Computed values

When a Fe atom occupying a Co lattice site (Fe$_{Co}$) in Co$_{2}$AlSi$_{2}$ (P-3m1) (substituted fraction x = 1/18) is calculated with r²SCAN+rVV10, the DOS near E$_{F}$ (about ±0.4 eV) is 0.367 states/eV per atom.

When a Sn atom occupying a Ti lattice site (Sn$_{Ti}$) (site 1 of 3) in Ti$_{3}$CrCN$_{3}$ (R3m) (8.33% Sn doping) is calculated with r2SCAN meta-GGA, the DOS near E$_{F}$ (about ±0.4 eV) is 0.296 states/eV per atom, the spin polarisation in the vicinity of the Fermi level is -13.68 %, the total spin moment m$_{s}$ of the cell is 10.07 μ_B and the maximum local spin moment is 2.705 μ_B.

When a Hg atom occupying a Ga lattice site (Hg$_{Ga}$) in Sc$_{2}$Ag$_{3}$Ga$_{2}$ (C2/m) (substituted fraction x = 1/8) is calculated with DFT-LDA, the DOS near E$_{F}$ (about ±0.4 eV) is 0.576 states/eV per atom.

When LaAu2ZnAl (F222) is calculated with HSE06 hybrid DFT, the DOS near E$_{F}$ (about ±0.4 eV) is 0.536 states/eV per atom.

When Ni$_{2}$B (I4/mcm) is calculated with DFT-LDA, the DOS near E$_{F}$ (about ±0.4 eV) is 0.630 states/eV per atom.

When a neutral As vacancy (4-fold site) in MoAs2 (Cmc21) (36-atom cell) is calculated with DFT-LDA, the DOS near E$_{F}$ (about ±0.4 eV) is 0.425 states/eV per atom.

We ran r2SCAN meta-GGA on cubic BaNbO$_{3}$ and found that its DOS near E$_{F}$ (about ±0.4 eV) is 0.254 states/eV per atom.

When a Zr atom occupying a Ba lattice site (Zr$_{Ba}$) (site 1 of 2) in Ba$_{2}$PtCu (R3m) (substituted fraction x = 1/14) is calculated with vdW-DF3-opt1, the DOS near E$_{F}$ (about ±0.4 eV) is 0.777 states/eV per atom.

When a neutral Pt-on-Ge antisite (8-fold site) in Pt6Ge3Si (C2/m) (30-atom cell) is calculated with BEEF-vdW, the DOS near E$_{F}$ (about ±0.4 eV) is 0.345 states/eV per atom.

We ran HSEsol on a neutral Ca vacancy in Ca2PdIn (P4/mmm) (32-atom cell) and found that its DOS near E$_{F}$ (about ±0.4 eV) is 0.388 states/eV per atom.

We ran r²SCAN+SOC on W substituting for Nb (site 1 of 2) in ZrNb2VN4 (Pmm2) (1 in 8) and found that its DOS near E$_{F}$ (about ±0.4 eV) is 0.361 states/eV per atom.

When a Te atom occupying a P lattice site (Te$_{P}$) (6-fold site) in In$_{2}$PSb (P-1) (substituted fraction x = 1/9) is calculated with HSEsol, the DOS near E$_{F}$ (about ±0.4 eV) is 0.260 states/eV per atom.

When a neutral Au-on-Ge antisite in CaAu2GaGe (P4/nmm) (30-atom cell) is calculated with r²SCAN+SOC, the DOS near E$_{F}$ (about ±0.4 eV) is 0.393 states/eV per atom.

We ran WC on Br substituting for Se (next to 1 Nb and 2 Se) in a sheet of NbSe5 (1 in 30) and found that its DOS near E$_{F}$ (about ±0.4 eV) is 0.351 states/eV per atom.

We ran DFT-LDA on Ag substituting for Sn in Ni3Sn (P63/mmc) (1 in 6) and found that its DOS near E$_{F}$ (about ±0.4 eV) is 1.173 states/eV per atom.

When B substituting for C in Nb2C (Pnma) (1 in 8) is calculated with HSE06 hybrid DFT, the DOS near E$_{F}$ (about ±0.4 eV) is 0.363 states/eV per atom.

We ran r²SCAN+SOC on Ti substituting for Hf in HfZr3N4 (P-6m2) (1 in 4) and found that its DOS near E$_{F}$ (about ±0.4 eV) is 0.269 states/eV per atom.

When Sr5Si2Bi (I4/mcm) is calculated with SCAN, the DOS near E$_{F}$ (about ±0.4 eV) is 0.295 states/eV per atom.

We ran MS-PBEl on a Na atom occupying a Hf lattice site (Na$_{Hf}$) (site 3 of 3) in Hf$_{5}$Ti$_{2}$C$_{7}$ (P-1) (substituted fraction x = 1/10) and found that its DOS near E$_{F}$ (about ±0.4 eV) is 0.259 states/eV per atom.

When a neutral Pd-on-Ni antisite in IrPdNi2Si2 (P4mm) (24-atom cell) is calculated with r2SCAN meta-GGA, the DOS near E$_{F}$ (about ±0.4 eV) is 0.361 states/eV per atom.

We ran HSE06 hybrid DFT on 1T-TiSe$_{2}$ (P-3m1) and found that its DOS near E$_{F}$ (about ±0.4 eV) is 0.157 states/eV per atom.

When a Sr atom occupying a Ba lattice site (Sr$_{Ba}$) in Ba$_{2}$Cu$_{6}$P$_{3}$ (P-62m) (substituted fraction x = 1/6) is calculated with HSE06 hybrid DFT, the DOS near E$_{F}$ (about ±0.4 eV) is 0.129 states/eV per atom.

When Ca8As5Se (I-4) is calculated with DFT (PBEsol), the DOS near E$_{F}$ (about ±0.4 eV) is 0.486 states/eV per atom.

When Ba2Au2Al6Si3 (I4mm) is calculated with DFT (PBEsol), the DOS near E$_{F}$ (about ±0.4 eV) is 0.317 states/eV per atom.